Formula & Symmetry & Case & Method & E_vac − E_CBM [eV] \\
\hline
Be2GeSiN4 & I-4 & (102) surface, ending in Be2GeSiN4 over Be2GeSiN4, from the bulk band edges & HSE06 & 2.60 \\